Simulation summary

According to PBEsol, BaTiO3 perovskite ((111) film clamped to the lattice of SrRuO3, space group R3m, pseudocubic axes a ≤ b ≤ c, single domain at 0 K and fixed strain) (remark: the same calculation in r2SCAN+rVV10 missed its lab check; functionals disagree over twofold along one direction; the cell is polar, so this may be a frozen ferroelectric's response) has a mean zero-frequency dielectric permittivity ε(0) of 76.7, a static out-of-plane permittivity of 59.5, a static dielectric tensor component εaa of 76.1, an εb(0) of 76.1 and an εc(0) of 77.9.

According to r2SCAN, cadmium-doped HfO2 in the polar Pca2_1 phase, Cd on 9.38% of cation sites with compensating V_O on 4.69% of O sites (stress-free, one quasi-random Hf29Cd3O61 cell) has a mean strain-clamped static permittivity, electronic plus ionic of 24.5, an εaa(0) at fixed strain, a being the long axis of 21.3, an ε22(0), electronic plus ionic, at fixed strain of 23.6 and an ε33^S (static, polar axis c) of 28.6.

At the PBEsol level, m-phase Hf0.5Zr0.5O2 (P21/c), Ca dopant at 3.12% of cation sites, O vacancies at 1.56% (charge-compensating) and 3.12% (uncompensated) of O sites (stress-free, one quasi-random Zr16Hf15CaO61 cell) (remark: not checked against measurements; the gap is narrow, which makes responses unsure) shows a mean strain-clamped static permittivity, electronic plus ionic of 22.7, an ε∞ (mean) of 5.97, a minimum principal static dielectric constant (clamped, constant strain) of 17.1, an intermediate principal low-frequency dielectric constant at constant strain, ionic plus electronic of 21.0 and a largest principal static dielectric constant at fixed strain of 29.9.

According to r2SCAN, m-phase Hf0.75Zr0.25O2 (P21/c), uncompensated V_O site fraction 6.25% (stress-free, one quasi-random Hf24Zr8O60 cell) (remark: not checked against measurements) has a mean strain-clamped static permittivity, electronic plus ionic of 18.8, an ε∞ (mean) of 5.47, a minimum principal static dielectric constant (clamped, constant strain) of 15.6, an intermediate principal low-frequency dielectric constant at constant strain, ionic plus electronic of 19.3 and a largest principal static dielectric constant at fixed strain of 21.6.

According to r²SCAN+rVV10 with PBEsol's Born charges and ε∞, TiO2 in the anatase structure ((101) film at -1% biaxial strain, space group C2/m, the ideal anatase cell's axes, single domain at 0 K and fixed strain) (remark: this method missed its lab check) has a mean zero-frequency dielectric permittivity ε(0) of 45.5, a static out-of-plane permittivity of 58.7, a static dielectric tensor component εaa of 61.0, an εb(0) of 48.6 and an εc(0) of 26.9.

At the LDA level, Sr-doped monoclinic ZrO2 (P21/c) with Sr on 6.25% of cation sites and charge-compensating vacancies on 3.12% of O sites (clamped to the polar phase's (111) plane at +2% biaxial strain, in its own lowest orientation, one quasi-random Zr30Sr2O62 cell) (remark: not checked against measurements) shows a mean strain-clamped static permittivity, electronic plus ionic of 20.6, a clamped static out-of-plane κ for a long axis about 55° and a 2-fold axis about 55° to the film normal, the normal lying in the obtuse angle of 20.8, an ε∞ (mean) of 5.31, a minimum principal static dielectric constant (clamped, constant strain) of 17.9, an intermediate principal low-frequency dielectric constant at constant strain, ionic plus electronic of 21.4 and a largest principal static dielectric constant at fixed strain of 22.5.

According to LDA, TiO2 in the rutile structure ((101) film strained 50% of the way to the lattice of RuO2, space group P21/c, the ideal rutile cell's axes, single domain at 0 K and fixed strain) (remark: the same calculation in r2SCAN+rVV10 missed its lab check; functionals disagree over twofold along one direction; undoped rutile TiO2 comes out much too soft) has a mean zero-frequency dielectric permittivity ε(0) of 205, a static out-of-plane permittivity of 268, a static dielectric tensor component εaa of 190, an εb(0) of 153 and an εc(0) of 271.

According to LDA, anatase TiO2 with 4 Al for Ti and 2 O vacancies in 12 formula units (one quasi-random cell, stress-free, space group P1, the ideal anatase cell's axes a ≤ b, single domain at 0 K and fixed strain) (remark: the same calculation in r2SCAN+rVV10 missed its lab check) has a mean zero-frequency dielectric permittivity ε(0) of 14.7, a static dielectric tensor component εaa of 14.6, an εb(0) of 14.6 and an εc(0) of 14.9.

At the r2SCAN level, tetragonal (P42/nmc) Hf0.75Zr0.25O2 with uncompensated vacancies on 4.69% of the O sites (stress-free, one quasi-random Hf24Zr8O61 cell) (remark: the same calculation in r2SCAN+rVV10 missed its lab check; the tetragonal cell is distorted, and is tetragonal only on average; functionals disagree widely) shows a mean strain-clamped static permittivity, electronic plus ionic of 105.1, a minimum principal static dielectric constant (clamped, constant strain) of 18.6, an intermediate principal low-frequency dielectric constant at constant strain, ionic plus electronic of 49.5 and a largest principal static dielectric constant at fixed strain of 247.1.

According to r²SCAN+rVV10, Hf0.5Zr0.5O2 in the tetragonal P42/nmc phase with 6.25% cerium substitution on the cation sublattice (clamped to the polar phase's (111) plane at +3% biaxial strain, in its own lowest orientation, one quasi-random Hf15Zr15Ce2O64 cell) (remark: this method missed its lab check; the tetragonal cell is distorted, and is tetragonal only on average) has a mean strain-clamped static permittivity, electronic plus ionic of 26.7, an out-of-plane static permittivity at fixed strain, fourfold axis about 55° from the film normal of 24.4, a minimum principal static dielectric constant (clamped, constant strain) of 20.1, an intermediate principal low-frequency dielectric constant at constant strain, ionic plus electronic of 28.6 and a largest principal static dielectric constant at fixed strain of 31.3.

According to r²SCAN+rVV10, polar o-Hf0.5Zr0.5O2 co-doped with cation-site La (3.12%) and anion-site F (1.56%) (stress-free, one quasi-random Zr16Hf15LaO63F cell) has a mean strain-clamped static permittivity, electronic plus ionic of 23.4, an εaa(0) at fixed strain, a being the long axis of 20.3, an ε22(0), electronic plus ionic, at fixed strain of 25.1 and an ε33^S (static, polar axis c) of 24.6.

At the HSE06 level, polar orthorhombic (Pca21) ZrO2 with Al on 3.12% of the cation sites, Gd on 3.12% of the cation sites and compensating vacancies on 1.56% of the O sites (stress-free, one quasi-random Zr30AlGdO63 cell) shows a mean strain-clamped static permittivity, electronic plus ionic of 25.4, an εaa(0) at fixed strain, a being the long axis of 20.4, an ε22(0), electronic plus ionic, at fixed strain of 27.1 and an ε33^S (static, polar axis c) of 28.9.

According to LDA, tetragonal (P42/nmc) HfO2 with Y on 6.25% of the cation sites and compensating vacancies on 1.56% of the O sites (clamped to the polar phase's (111) plane at +1% biaxial strain, in its own lowest orientation, one quasi-random Hf30Y2O63 cell) (remark: the same calculation in r2SCAN+rVV10 missed its lab check; the tetragonal cell is distorted, and is tetragonal only on average) has a mean strain-clamped static permittivity, electronic plus ionic of 41.5, an out-of-plane static permittivity at fixed strain, fourfold axis about 55° from the film normal of 29.7, a minimum principal static dielectric constant (clamped, constant strain) of 20.0, an intermediate principal low-frequency dielectric constant at constant strain, ionic plus electronic of 36.4 and a largest principal static dielectric constant at fixed strain of 68.2.

According to PBEsol, Ruddlesden-Popper Sr3Ti2O7 with 2 Ti replaced by Sn per 2 formula units (lowest arrangement found, stress-free, space group P21/m, the ideal Ruddlesden-Popper cell's axes a ≤ b, single domain at 0 K and fixed strain) (remark: the same calculation in r2SCAN+rVV10 missed its lab check) has a mean zero-frequency dielectric permittivity ε(0) of 27.7, a static dielectric tensor component εaa of 32.2, an εb(0) of 32.2 and an εc(0) of 18.8.

According to LDA, rutile TiO2 codoped with 1 Be_Ti and 1 W_Ti per 8 f.u. (lowest arrangement found, stress-free, space group P1, the ideal rutile cell's axes a ≤ b, single domain at 0 K and fixed strain) (remark: the same calculation in r2SCAN+rVV10 missed its lab check; the rutile cell is partly reconstructed; the cell is polar, so this may be a frozen ferroelectric's response; undoped rutile TiO2 comes out much too soft) has a mean zero-frequency dielectric permittivity ε(0) of 59.3, a static dielectric tensor component εaa of 60.1, an εb(0) of 73.1 and an εc(0) of 44.5.

At the LDA level, Ge-doped monoclinic ZrO2 (P21/c) with 18.8% of cation sites substituted (stress-free, one quasi-random Zr26Ge6O64 cell) shows a mean strain-clamped static permittivity, electronic plus ionic of 20.4, a minimum principal static dielectric constant (clamped, constant strain) of 16.9, an intermediate principal low-frequency dielectric constant at constant strain, ionic plus electronic of 20.0 and a largest principal static dielectric constant at fixed strain of 24.3.

According to r2SCAN, polar orthorhombic (Pca21) HfO2 with Ti on 6.25% of the cation sites ((001) film at +2% biaxial strain, one quasi-random Hf30Ti2O64 cell) (remark: not checked against measurements) has a mean strain-clamped static permittivity, electronic plus ionic of 26.9, a static dielectric constant perpendicular to the film plane at constant strain of 27.9, an ε∞ (mean) of 4.79, an εaa(0) at fixed strain, a being the long axis of 21.2, an ε22(0), electronic plus ionic, at fixed strain of 31.6 and an ε33^S (static, polar axis c) of 27.9.

At the r2SCAN level, Pca2₁ HfO2 with La on 6.25% and Ta on 6.25% of the cation sites ((001) film at 0% biaxial strain, one quasi-random Hf28La2Ta2O64 cell) (remark: not checked against measurements) shows a mean strain-clamped static permittivity, electronic plus ionic of 23.8, a static dielectric constant perpendicular to the film plane at constant strain of 24.3, an ε∞ (mean) of 4.76, an εaa(0) at fixed strain, a being the long axis of 20.7, an ε22(0), electronic plus ionic, at fixed strain of 26.4 and an ε33^S (static, polar axis c) of 24.3.

According to LDA, tetragonal (P42/nmc) Hf0.5Zr0.5O2 with Gd on 6.25% of the cation sites and compensating vacancies on 1.56% of the O sites (stress-free, one quasi-random Hf15Zr15Gd2O63 cell) (remark: the same calculation in r2SCAN+rVV10 missed its lab check; the cell is held, and may deform if free) has a mean strain-clamped static permittivity, electronic plus ionic of 42.6, a minimum principal static dielectric constant (clamped, constant strain) of 25.9, an intermediate principal low-frequency dielectric constant at constant strain, ionic plus electronic of 45.6 and a largest principal static dielectric constant at fixed strain of 56.2.

According to LDA, a rutile TiO2 supercell (16 formula units) containing 1 titanium vacancy and 4 F substituting for O (lowest arrangement found, stress-free, space group P1, the ideal rutile cell's axes a ≤ b, single domain at 0 K and fixed strain) (remark: the same calculation in r2SCAN+rVV10 missed its lab check; the cell is polar, so this may be a frozen ferroelectric's response; undoped rutile TiO2 comes out much too soft) has a mean zero-frequency dielectric permittivity ε(0) of 137, a static dielectric tensor component εaa of 113, an εb(0) of 116 and an εc(0) of 183.

At the PBEsol level, Ruddlesden-Popper-type Ba3Hf2O7 ((001) film at +2% biaxial strain, space group Cmcm, the ideal Ruddlesden-Popper cell's axes a ≤ b, single domain at 0 K and fixed strain) (remark: not checked against measurements; functionals give different space groups) shows a mean zero-frequency dielectric permittivity ε(0) of 55.2, a static out-of-plane permittivity of 20.8, a static dielectric tensor component εaa of 72.4, an εb(0) of 72.4 and an εc(0) of 20.8.

At the r2SCAN level, chromium-doped ZrO2 in the polar Pca2_1 phase, Cr on 6.25% of cation sites with compensating V_O on 1.56% of O sites (stress-free, one quasi-random Zr30Cr2O63 cell) shows a mean strain-clamped static permittivity, electronic plus ionic of 25.1, an εaa(0) at fixed strain, a being the long axis of 21.2, an ε22(0), electronic plus ionic, at fixed strain of 26.7 and an ε33^S (static, polar axis c) of 27.5.

According to r²SCAN+rVV10, Te-doped monoclinic ZrO2 (P21/c) with 3.12% of cation sites substituted (stress-free, one quasi-random Zr31TeO64 cell) has a mean strain-clamped static permittivity, electronic plus ionic of 20.3, a minimum principal static dielectric constant (clamped, constant strain) of 16.7, an intermediate principal low-frequency dielectric constant at constant strain, ionic plus electronic of 21.6 and a largest principal static dielectric constant at fixed strain of 22.7.

According to r²SCAN+rVV10, Zn-doped monoclinic ZrO2 (P21/c) with Zn on 6.25% of cation sites and charge-compensating vacancies on 3.12% of O sites (stress-free, one quasi-random Zr30Zn2O62 cell) has a mean strain-clamped static permittivity, electronic plus ionic of 19.2, a minimum principal static dielectric constant (clamped, constant strain) of 16.1, an intermediate principal low-frequency dielectric constant at constant strain, ionic plus electronic of 20.1 and a largest principal static dielectric constant at fixed strain of 21.3.

According to LDA, Te-doped monoclinic ZrO2 (P21/c) with 12.5% of cation sites substituted (stress-free, one quasi-random Zr28Te4O64 cell) has a mean strain-clamped static permittivity, electronic plus ionic of 23.3, a minimum principal static dielectric constant (clamped, constant strain) of 19.8, an intermediate principal low-frequency dielectric constant at constant strain, ionic plus electronic of 24.0 and a largest principal static dielectric constant at fixed strain of 26.1.

According to r2SCAN, tetragonal (P42/nmc) Hf0.5Zr0.5O2 with Ca on 3.12% of the cation sites and compensating vacancies on 1.56% of the O sites (stress-free, one quasi-random Zr16Hf15CaO63 cell) (remark: the same calculation in r2SCAN+rVV10 missed its lab check) has a mean strain-clamped static permittivity, electronic plus ionic of 63.1, a minimum principal static dielectric constant (clamped, constant strain) of 19.7, an intermediate principal low-frequency dielectric constant at constant strain, ionic plus electronic of 76.2 and a largest principal static dielectric constant at fixed strain of 93.5.

According to r2SCAN, indium and niobium co-doped tetragonal-phase HfO2 (P42/nmc), at 6.25% and 6.25% of cation sites, respectively (stress-free, one quasi-random Hf28In2Nb2O64 cell) (remark: the same calculation in r2SCAN+rVV10 missed its lab check; the tetragonal cell is distorted, and is tetragonal only on average) has a mean strain-clamped static permittivity, electronic plus ionic of 38.8, a minimum principal static dielectric constant (clamped, constant strain) of 17.8, an intermediate principal low-frequency dielectric constant at constant strain, ionic plus electronic of 44.5 and a largest principal static dielectric constant at fixed strain of 54.1.

At the LDA level, charge-compensated V-doped polar orthorhombic ZrO2 (Pca2_1) with V on 12.5% and vacancies on 3.12% of the cation sites (stress-free, one quasi-random Zr27V4O64 cell) shows a mean strain-clamped static permittivity, electronic plus ionic of 30.1, an εaa(0) at fixed strain, a being the long axis of 23.3, an ε22(0), electronic plus ionic, at fixed strain of 30.2 and an ε33^S (static, polar axis c) of 36.7.

According to r²SCAN+rVV10 with PBEsol's Born charges and ε∞, rutile TiO2 codoped with 2 Mg_Ti and 4 Ta_Ti per 12 f.u. (lowest arrangement found, stress-free, space group Cmmm, the ideal rutile cell's axes a ≤ b, single domain at 0 K and fixed strain) (remark: this method missed its lab check; undoped rutile TiO2 comes out much too soft) has a mean zero-frequency dielectric permittivity ε(0) of 117, a static dielectric tensor component εaa of 124, an εb(0) of 124 and an εc(0) of 101.

At the r²SCAN+rVV10 level, Si-doped monoclinic Hf0.5Zr0.5O2 (P21/c) with 6.25% of cation sites substituted (clamped to the polar phase's (111) plane at -2% biaxial strain, in its own lowest orientation, one quasi-random Hf15Zr15Si2O64 cell) (remark: not checked against measurements; the monoclinic phase is strongly distorted) shows a mean strain-clamped static permittivity, electronic plus ionic of 22.1, an εr,⊥ (static, clamped), long axis ~55° and twofold axis ~55° to the film's normal, normal within its acute angle of 20.1, an ε∞ (mean) of 4.65, a minimum principal static dielectric constant (clamped, constant strain) of 15.9, an intermediate principal low-frequency dielectric constant at constant strain, ionic plus electronic of 21.7 and a largest principal static dielectric constant at fixed strain of 28.8.

According to PBEsol, barium-doped ZrO2 in the polar Pca2_1 phase, Ba on 6.25% of cation sites with compensating V_O on 3.12% of O sites ((001) film at 0% biaxial strain, one quasi-random Zr30Ba2O62 cell) (remark: not checked against measurements) has a mean strain-clamped static permittivity, electronic plus ionic of 27.4, a static dielectric constant perpendicular to the film plane at constant strain of 30.3, an ε∞ (mean) of 5.43, an εaa(0) at fixed strain, a being the long axis of 24.2, an ε22(0), electronic plus ionic, at fixed strain of 27.7 and an ε33^S (static, polar axis c) of 30.3.

According to HSE06, tetragonal (P42/nmc) ZrO2 with Mn on 9.38% of the cation sites and compensating vacancies on 4.69% of the O sites (stress-free, one quasi-random Zr29Mn3O61 cell) (remark: the same calculation in r2SCAN+rVV10 missed its lab check; an electronic state is unsure) has a mean strain-clamped static permittivity, electronic plus ionic of 39.7, a minimum principal static dielectric constant (clamped, constant strain) of 23.5, an intermediate principal low-frequency dielectric constant at constant strain, ionic plus electronic of 43.6 and a largest principal static dielectric constant at fixed strain of 51.9.